We ran HSE06 on r2SCAN geometries on R3m-phase InGaZnO4 doped on the In site at Nb/(Nb + In) = 25 at.% (3.1×10²¹ Nb atoms/cm³) (crystal with Ga and Zn in separate layers, periodic array of neutral dopants, at the undoped r2SCAN lattice, site symmetry 3m, no spin-orbit coupling) (remark: not checked against measurements; another form is close in energy, and other methods may prefer it; its carriers are neither clearly free nor bound) and found that its mean energy of the minority-spin Nb d level in the conduction band (above the valence band edge) is 5.90 eV, its bottom of the minority-spin Nb d level in the conduction band (above the valence band edge) is 5.77 eV, its top of the minority-spin Nb d level in the conduction band (above the valence band edge) is 6.07 eV, its filling of the minority-spin Nb d level in the conduction band is 0.0 % and its share on Nb of the minority-spin Nb d level in the conduction band is 55 %.
When InGaZnO4 (R3m) doped with niobium to 7.7×10²⁰ atoms/cm³ (6.25% of the gallium sites) (Ga/Zn layer-ordered crystal, periodic neutral dopants on C_s sites, pristine r2SCAN cell, no SOC) is calculated with LAK on r2SCAN geometries (remark: not checked against measurements; another form is close in energy, and other methods may prefer it), the mean energy of the minority-spin Nb d level in the conduction band (above the valence band edge) is 4.63 eV, the bottom of the minority-spin Nb d level in the conduction band (above the valence band edge) is 4.22 eV, the top of the minority-spin Nb d level in the conduction band (above the valence band edge) is 5.09 eV, the filling of the minority-spin Nb d level in the conduction band is 0.0 % and the share on Nb of the minority-spin Nb d level in the conduction band is 56 %.
We ran HSE06 on r2SCAN geometries on Nb-doped β-Ga2O3 (C2/m, 4.17% of Ga sites substituted, 1.6×10²¹ cm⁻³) (r2SCAN cell dimensions of the dopant-free crystal, periodic neutral dopants on 6-coordinate sites with O ligands, local point group m, spin-orbit effects excluded) (remark: not checked against measurements; dopant states pin the Fermi level, so the carrier count is an estimate) and found that its mean energy of the minority-spin Nb d level in the conduction band (above the valence band edge) is 7.59 eV, its bottom of the minority-spin Nb d level in the conduction band (above the valence band edge) is 7.33 eV, its top of the minority-spin Nb d level in the conduction band (above the valence band edge) is 8.24 eV, its filling of the minority-spin Nb d level in the conduction band is 0.0 % and its share on Nb of the minority-spin Nb d level in the conduction band is 52 %.
We ran HSE06 on r2SCAN geometries on R3m-phase InGaZnO4 doped on the Ga site at Nb/(Nb + Ga) = 25 at.% (3.1×10²¹ Nb atoms/cm³) (Ga/Zn layer-ordered crystal, periodic neutral dopants on C_s sites, pristine r2SCAN cell, no SOC) (remark: not checked against measurements; another form is close in energy, and other methods may prefer it) and found that its mean energy of the minority-spin Nb d level in the conduction band (above the valence band edge) is 6.02 eV, its bottom of the minority-spin Nb d level in the conduction band (above the valence band edge) is 5.31 eV, its top of the minority-spin Nb d level in the conduction band (above the valence band edge) is 6.61 eV, its filling of the minority-spin Nb d level in the conduction band is 0.0 % and its share on Nb of the minority-spin Nb d level in the conduction band is 65 %.
When C2/m β-Ga2O3 with 2.5% Nb substitution on the Ga sublattice (9.5×10²⁰ dopants/cm³) (r2SCAN cell dimensions of the dopant-free crystal, periodic neutral dopants on 6-coordinate sites with O ligands, local point group m, spin-orbit effects excluded) is calculated with LAK on r2SCAN geometries (remark: not checked against measurements; dopant states pin the Fermi level, so the carrier count is an estimate), the mean energy of the minority-spin Nb d level in the conduction band (above the valence band edge) is 5.41 eV, the bottom of the minority-spin Nb d level in the conduction band (above the valence band edge) is 5.03 eV, the top of the minority-spin Nb d level in the conduction band (above the valence band edge) is 5.70 eV, the filling of the minority-spin Nb d level in the conduction band is 0.0 % and the share on Nb of the minority-spin Nb d level in the conduction band is 67 %.
We ran HSE06 on r2SCAN geometries on SnO2 (P42/mnm) with Nb on 4.17% of the Sn sites (1.1×10²¹ cm⁻³) (periodic array of neutral dopants, at the undoped r2SCAN lattice, no spin-orbit coupling) (remark: not checked against measurements) and found that its mean energy of the minority-spin Nb d level in the conduction band (above the valence band edge) is 6.03 eV, its bottom of the minority-spin Nb d level in the conduction band (above the valence band edge) is 5.73 eV, its top of the minority-spin Nb d level in the conduction band (above the valence band edge) is 6.55 eV, its filling of the minority-spin Nb d level in the conduction band is 0.0 % and its share on Nb of the minority-spin Nb d level in the conduction band is 60 %.
We ran DFT-r2SCAN on niobium-doped SnO2 (space group P42/mnm) with 6.25% of the tin substituted (1.7×10²¹ dopant atoms/cm³) (neutral dopants in a periodic supercell, undoped r2SCAN lattice parameters, without SOC) (remark: not checked against measurements; dopant states pin the Fermi level, so the carrier count is an estimate) and found that its mean energy of the minority-spin Nb d level in the conduction band (above the valence band edge) is 4.30 eV, its bottom of the minority-spin Nb d level in the conduction band (above the valence band edge) is 3.97 eV, its top of the minority-spin Nb d level in the conduction band (above the valence band edge) is 4.79 eV, its filling of the minority-spin Nb d level in the conduction band is 0.0 % and its share on Nb of the minority-spin Nb d level in the conduction band is 65 %.